Calculated properties

DFT-HSE06 predicts that a neutral Sc vacancy (13-fold site) in MgSc3Au2 [P4/mmm] (54-atom cell) has a density of electronic states g(E) within roughly 0.4 eV on either side of the Fermi level of 0.539 states/eV per atom.
HISS gives a neutral vacant oxygen site (site 2 of 3) in Sr2HfSnO6 [P21/c] (40-atom supercell) a theoretical maximum gap around the Fermi energy of 4.471 eV and a theoretical electronic gap between occupied and empty levels of 4.471 eV.
MACE-MPA-0 (machine-learned potential) gives Sc2CoSi2 [P4/mbm] (remark: doubtful: the cell is unstable against strain in DFT) a C11 of -1129 GPa, a C12 of 1373 GPa, a C13 of 87.03 GPa, a C33 of 198.7 GPa and a C44 of 84.31 GPa.
DFT-HSE06 predicts that indium substituting for gallium (site 1 of 3) in Sr2Au3Ga4Sb [C222] (substituted fraction x = 1/12) (remark: doubtful: it includes the strain energy of another functional's geometry) has a substitutional energy of 0.09 eV.
SG4 predicts that MgSn2Sb2(100) surface [Cmc21] (9.5-Å-thick slab) has a density of electronic states g(E) within roughly 0.2 eV on either side of the Fermi level of 0.283 states/eV per atom.
DFT-r2SCAN gives the (110) surface of Zr6C2N [P42/mnm] (7.7 Å film) a density of electronic states g(E) within roughly 0.2 eV on either side of the Fermi level of 0.825 states/eV per atom.
SevenNet-l3i5 (machine-learned potential) gives beryllium substituting for indium in 3R-copper indium oxide (substituted fraction x = 1/7) a substitutional energy of -0.58 eV.
HSE03 gives Ag substituting for Zn (site 3 of 3) in La2CuZn4Ga3 [C222] (1 in 12) a density of electronic states g(E) within roughly 0.4 eV on either side of the Fermi level of 0.383 states/eV per atom.